Simulation summary

tetragonal ordered Ti₃RuZn₁.₅Cd₀.₅ in I4mm, tetragonal; r²SCAN-L (remark: doubtful: it includes the strain energy of another functional's geometry); ΔE_mix vs. P4/mmm Ti₃RuZn₂ and P4/mmm Ti₃RuCd₂ 30.72 meV per atom